MgCuP2O7 in P-1, No. 2 was studied in r²SCAN+U, where its computed energy gap equals 2.5 eV. Within hybrid DFT (HSE06), PaYS4 in C2/m, No. 12 is found to have a computed energy gap of 2.4 eV. FeTl2P2O6 in C2/m, No. 12 was studied in hybrid DFT (HSE06), where its computed energy gap equals 3.9 eV. Within hybrid DFT (HSE06), EuCaI4 in P2/m, No. 10 is found to have a computed energy gap of 3.1 eV. Sn2IrRhNb2 in Pm, No. 6 was studied in hybrid DFT (HSE06), where its computed energy gap equals 1.2 eV. BiK2Rb in P-6m2, No. 187 was studied in hybrid DFT (HSE06), where its computed energy gap equals 0.4 eV. Sr3As2F in C2/c, No. 15 was studied in hybrid DFT (HSE06), where its computed energy gap equals 1.6 eV. Within hybrid DFT (HSE06), ZnCrTeO6 in P-31c is found to have a computed energy gap of 2.2 eV.